1. Ir₂Zn₃Ga (C2/c): r²SCAN N(EF) with SOC 0.37 per eV per atom
2. SmPdSn (Pnma): r²SCAN N(EF) with SOC 0.54 per eV per atom
3. Sc₂Os₅B₄ (Pbam): r²SCAN N(EF) with SOC 0.16 per eV per atom, cohesive energy per atom with spin-orbit coupling (SOC) 7.02 eV/atom
4. Hf2SbSe2 (R-3m): r²SCAN+rVV10 N(EF) with SOC 0.42 per eV per atom
5. MgIr₂Zn₃Si₂ (P3m1): r²SCAN N(EF) with SOC 0.17 per eV per atom, cohesive energy per atom with spin-orbit coupling (SOC) 4.03 eV/atom
6. Pt₉Cu₃B₅ (P6̄2m): r²SCAN N(EF) with SOC 0.22 per eV per atom, cohesive energy per atom with spin-orbit coupling (SOC) 5.45 eV/atom
7. Hf4Co2IrCu (R-3m): r²SCAN N(EF) with SOC 0.37 per eV per atom, cohesive energy per atom with spin-orbit coupling (SOC) 5.98 eV/atom
8. InCrTe2 (R3m): r²SCAN+rVV10 N(EF) with SOC 0.24 per eV per atom
9. Ba₂AuIn₄Ga₃ (P4̄m2): r²SCAN N(EF) with SOC 0.36 per eV per atom
10. Ce₂AcPt₄ (Immm): r²SCAN N(EF) with SOC 1.34 per eV per atom
11. CaAg₅Sn₂ (Immm): r²SCAN N(EF) with SOC 0.37 per eV per atom
12. Mg3HfZr12 (P4/mmm): r²SCAN N(EF) with SOC 1.05 per eV per atom, cohesive energy per atom with spin-orbit coupling (SOC) 4.85 eV/atom
13. AlSnP14 (Pnma): r²SCAN N(EF) with SOC 0.26 per eV per atom
14. HfTi5C6 (C2/m): r²SCAN N(EF) with SOC 0.13 per eV per atom, cohesive energy per atom with spin-orbit coupling (SOC) 7.21 eV/atom
15. La₃Zn₄Sn₂ (C2/m): r²SCAN N(EF) with SOC 0.45 per eV per atom
16. URh6In (P4/mmm): r²SCAN N(EF) with SOC 0.73 per eV per atom
17. CoAu₆Zn₁₂ (R3̄m): r²SCAN N(EF) with SOC 0.24 per eV per atom
18. MgPt₆Ge (P4/mmm): r²SCAN N(EF) with SOC 0.66 per eV per atom
19. WFe₂Ni₆ (C2/m): r²SCAN N(EF) with SOC 0.89 per eV per atom, cohesive energy per atom with spin-orbit coupling (SOC) 4.87 eV/atom
20. Ni₃Pt (P6₃/mmc): r²SCAN N(EF) with SOC 1.01 per eV per atom, cohesive energy per atom with spin-orbit coupling (SOC) 4.76 eV/atom
21. CaNi₆Sn₆ (Immm): r²SCAN N(EF) with SOC 0.59 per eV per atom
22. La21Fe8C12Bi7 (Fm-3m): r²SCAN N(EF) with SOC 0.48 per eV per atom
23. Y5GaBi2 (Pbam): r²SCAN+rVV10 N(EF) with SOC 0.58 per eV per atom
24. PdPtAl₂ (P2₁): r²SCAN N(EF) with SOC 0.19 per eV per atom